Calculated properties

bare W(100), one impact of a neutral 8 eV He atom, incident along the normal, on a line that passes 1.21 Å from W at the top and 1.58 Å from W at the top, slab at 0 K by r2SCAN molecular dynamics (remark: not checked against measurements; one trajectory, not a mean) → final kinetic energy of the scattered He atom 7.03 eV, He energy retention on reflection 87.8 %, polar exit angle θ<sub>f</sub> of scattered He, measured from the normal 34 deg, angular deflection of the scattered helium from its initial direction 146 deg
Al-for-Si substitution at the (011) twin boundary of C54-TiSi<sub>2</sub>, 0.88 solute atoms nm⁻², cell setting with a shortest and c longest by r²SCAN (remark: the solute's site lies off the boundary plane) → min. Al-Si interatomic distance, d<sub>min</sub> 2.51 Å, min. Al-Ti interatomic distance, d<sub>min</sub> 2.63 Å, Q<sub>Bader</sub> of solute Al 1.07 e, GB expansion along the plane normal, referenced to the clean GB 0.02 Å
CHOH adsorbed on the Si-terminated NiSi<sub>2</sub>(111) surface by optB88-vdW//rev-vdW-DF2 (remark: the same calculation in rev-vdW-DF2 missed its lab check) → formation energy E<sub>f</sub> with respect to gaseous CH<sub>4</sub>, H<sub>2</sub>O and H<sub>2</sub> 1.89 eV
α-quartz SiO2 (space group P3221), Au on Si's site, charge -2, spin 1/2, about C1 symmetry, nucleus: O with 1 Si at 1.56 Å and 1 Au at 2.22 Å, 2.22 Å from the atom with the most spin by r2SCAN on HSE06 geometries (remark: in a test radical the isotropic part was over 25% off the all-electron value) → isotropic ¹⁷O hyperfine constant A<sub>iso</sub> -89.9 MHz, anisotropic ¹⁷O hyperfine coupling constant b (A∥ = a + 2b) -27.1 MHz
gas-phase ion-pair formation e⁻ + HfF4(py) → HfF3(py)⁺ + F⁻ + e⁻, py: pyridine by ωB97M-V//ωB97X-D3(BJ) (remark: not checked against measurements) → thermodynamic energy threshold E<sub>thr</sub> at 0 K 8.87 eV
polar orthorhombic (Pca21) Hf0.5Zr0.5O2 with Y on 6.25% of the cation sites and compensating vacancies on 1.56% of the O sites, (111) film at -1% biaxial strain, one quasi-random Hf15Zr15Y2O63 cell, uniform polarization reversal with the polar and spacer layers swapping roles by PBEsol (remark: the same calculation in r2SCAN+rVV10 missed its lab check; real films switch at far lower fields) → intrinsic coercive field from the maximum slope of the switching path, forward 10.0 MV/cm, backward intrinsic coercive field (maximum-slope estimate from the switching path) 8.0 MV/cm
gas-phase dissociative ionization e⁻ + Rh(MeCp)(C2H4)2 → Rh(C2H4)2⁺ + MeCp + 2 e⁻ by B2GP-PLYP-D3(BJ)//ωB97X-D3(BJ) (remark: not checked against measurements; a ground state's spin is unsure) → thermodynamic energy threshold E<sub>thr</sub> at 0 K 10.68 eV
a-InGaZnO<sub>4</sub> at a low density of 4.75 g/cm³, O atom (bonded to 1 In and 2 Zn; 2.87 Å from the defect) at an O vacancy (charge 0; the missing O was bonded to 1 Ga and 2 Zn; nearest metals Ga at 1.5 Å, Zn at 1.7 Å, Zn at 2.8 Å, In at 3.1 Å and Ga at 3.6 Å) by r²SCAN (remark: not checked against measurements; a learned potential made the glass; with the core hole its sign may differ) → initial-state chemical shift of the O 1s binding energy from its mean in the defect-free film -0.35 eV, ΔE<sub>B</sub>(O 1s, initial state) with respect to the same site in the defect-free cell 0.20 eV